First-principles data

According to TASK, a neutral aluminum vacancy in SrAl₂Te₄ in I422, No. 97 (supercell size: 28 atoms) has a net spin moment of the cell of 1 μB and a largest spin moment on one atom of 0.185 μB.

According to DFT-PBEsol, the Pb₃Sn₂SeTe₄(1 0 0) surface in Imm2, No. 44 (t_film = 8.9 Å) has a surface energy of 0.31 J/m2.

At the vdW-DF-cx level, the (10-10) surface of BaTaSe3 in P63/mmc (12.3 Å film) (remark: doubtful: it includes the strain energy of another functional's geometry) shows a surface energy of 0.42 J/m2.

According to HISS, the (100) surface of ScIrGa in Pnma (6.3 Å film) (remark: doubtful: it includes the strain energy of another functional's geometry) has a surface energy of 1.67 J/m2.

According to r2SCAN+rVV10, the SrCuMnTe₃(0 1 0) surface in P2₁/m, No. 11 (t_film = 8.3 Å) has a net moment of 0.67 μB/atom.

At the DFT (LDA) level, a neutral Al-on-Mg antisite in MgInAl in I4mm (27-atom cell, from the pure elements) (remark: doubtful: it includes the strain energy of another functional's geometry) shows a defect formation energy of 0.42 eV.

At the hybrid DFT (HSE06) level, the AuCu₂Zn(1 1 0) surface in Pmmm, No. 47 (t_film = 8.7 Å) shows a calculated band gap of 0.00 eV.

At the SG4 level, a neutral niobium-on-molybdenum antisite defect in NbW₅Mo₂ in I4/mmm, No. 139 (supercell size: 32 atoms) shows a density of states within about 0.4 eV of the Fermi level of 0.441 states/eV per atom.

At the DFT (r2SCAN) level, molybdenum at the vanadium position in Sc₂VRh₅B₂ in P4/mbm, No. 127 (1 out of 4) shows a lattice constant a of 9.311 Å, a lattice constant c of 3.077 Å, a mean distance from the doped site to its 8 nearest neighbours of 2.638 Å and a change in volume per atom of 0.650 %.

According to r2SCAN+rVV10, germanium at the molybdenum position in molybdenite (MoS₂) in P6₃/mmc, No. 194 (1 out of 8) has a substitution energy of 5.35 eV.

At the PET-MAD-S 1.6 (machine-learned potential) level, a neutral sulfur vacancy in ordered PbS₀.₂₅Se₀.₇₅ in P2₁/m, No. 11 (32-atom cell, chemical potentials of the pure elements) shows a defect formation energy of 2.74 eV.

According to rev-vdW-DF2, arsenic at the tellurium position (3-fold site) in tellurobismuthite (Bi₂Te₃) (1 out of 21) (remark: doubtful: it includes the strain energy of another functional's geometry) has a substitution energy of 0.98 eV.

According to DFT-PBEsol, UNiSb₂ in P4/nmm, No. 129 has a volume of 20.5 Å³/atom.

At the BEEF-vdW level, indium at the germanium position in ordered RuGe₀.₂₅Si₀.₇₅ in P4/mmm, No. 123 (1 out of 4) shows a density of states within about 0.4 eV of the Fermi level of 0.222 states/eV per atom.

According to r2SCAN+SOC, TaNb₄CN₄ in I4mm, No. 107 has a density of states within about 0.2 eV of the Fermi level of 0.387 states/eV per atom.

According to DFT (r2SCAN), anticotunnite Mg₂Si has a lattice constant a of 6.996 Å, a lattice constant b of 4.195 Å and a lattice constant c of 7.991 Å.